Computed values

Crystal & Symmetry & System & Theory & Remark & Surface energy σ [J/m^2] \\
\hline
Ba5V5O14 & P-3m1 & (01-12) surface & DFT (r2SCAN) & may be polar & 0.95 \\
CrGeSbO6 & P42nm & (101) surface & r2SCAN+U & may be polar & 1.75 \\
Be$_4$Mo(001) surface & No. 139 & - & DFT (r2SCAN) & - & 2.31 \\
SnCdAg$_2$SeS$_3$(001) surface & No. 8 & - & r2SCAN+rVV10 & may be polar & 1.01 \\
B-Nb$_2$O$_5$(11$\bar{1}$) surface & No. 15 & - & DFT (r2SCAN) & - & 0.90 \\
sillenite-type AlBi12O20(110) slab & - & - & DFT (r2SCAN) & - & 0.50 \\
Sr3Hf2O7 & Ccce & (010) surface & DFT (r2SCAN) & - & 0.81 \\
PdCuS$_2$(100) surface & No. 53 & - & DFT (r2SCAN) & - & 0.71 \\
AlGa$_2$Fe$_6$(11$\bar{2}$0) surface & No. 164 & - & DFT (r2SCAN) & - & 1.80 \\
Rh(110) surface & No. 225 & - & DFT (r2SCAN) & - & 2.66 \\
PdGeSb(011) surface & No. 14 & - & RPBE & - & 0.61 \\
PdY(150) surface & No. 63 & - & DFT (r2SCAN) & - & 1.26 \\
Ti$_3$GeN(130) surface & No. 63 & - & r2SCAN+rVV10 & - & 1.97 \\
K4ZnAs2 & No. 166 & (10-11) surface & r2SCAN+rVV10 & - & 0.27 \\
Al$_2$Fe$_3$Ge(0001) surface & No. 194 & - & DFT (r2SCAN) & - & 1.81 \\
RuZr$_6$O(1$\bar{1}$1) surface & No. 2 & - & DFT (r2SCAN) & - & 1.76 \\
Ga$_8$Cd$_{16}$Ag$_7$TlS$_{32}$(100) surface & No. 8 & - & DFT (r2SCAN) & - & 0.40 \\
Cu2MgSiSe3S & Cm & (11-2) surface & DFT (r2SCAN) & - & 0.50 \\
LaKSiSe$_4$(012) surface & No. 4 & - & DFT (r2SCAN) & - & 0.25 \\
ThB$_4$(221) surface & No. 127 & - & r2SCAN+rVV10 & - & 2.16 \\
Mg17Zn9RuO27 & R3m & (02-21) surface & DFT (r2SCAN) & may be polar & 2.10 \\
Ir$_5$NiSc$_2$B$_2$(110) surface & No. 127 & NM calculation & DFT (r2SCAN) & - & 2.41 \\
La3Ni2B2N3 & I4/mmm & (110) surface, no spin & DFT (r2SCAN) & - & 1.07 \\
Ta$_5$B$_6$(131) surface & No. 65 & - & DFT (r2SCAN) & - & 2.95 \\